According to r²SCAN, RbNiN₂ [No. 123] has a volume of 21 A^3/atom.